Simulation summary

Calculations on boron at an interstitial site (B(i)) in 4H-silicon carbide (4H polytype, charge 0, spin 1/2, about Cs symmetry, nucleus: C with 4 Si at 1.86 to 1.89 Å, 2.81 Å from the atom with the most spin, mean of 2 alike) with PBEsol on HSE06 geometries (remark: this charge is never the stable one) yield a ¹³C isotropic hyperfine parameter a_iso of 15.1 MHz, a dipolar part of the ¹³C hyperfine interaction, (A∥ − A_iso)/2 of 1.41 MHz and a Voronoi spin population of the atom of 0.017 electrons.